the gas-phase reaction AlH3(NEtMe2) + NH3 → AlH2(NH2)(NEtMe2) + H2 was studied in transition-state theory on r2SCAN-D4//PBE0-D3(BJ) (remark: not checked against measurements; the barrier from the reactants' complex may be much higher), where its log10 of the rate per molecule in s⁻¹ under 100 Pa of the co-reactant (200 °C) equals -4.2, its log10 of the rate per molecule in s⁻¹ under 100 Pa of the co-reactant (300 °C) equals -3.0 and its log10 of the rate per molecule in s⁻¹ under 100 Pa of the co-reactant (400 °C) equals -2.2. Within transition-state theory on ωB97M(2)//PBE0-D3(BJ), the gas-phase reaction Ge2H6 + H2O → GeH3(OH) + GeH4 (remark: not checked against measurements; the barrier from the reactants' complex may be much higher) is found to have a log10 of the rate per molecule in s⁻¹ under 100 Pa of the co-reactant (200 °C) of -18.3, a log10 of the rate per molecule in s⁻¹ under 100 Pa of the co-reactant (300 °C) of -14.5 and a log10 of the rate per molecule in s⁻¹ under 100 Pa of the co-reactant (400 °C) of -11.8.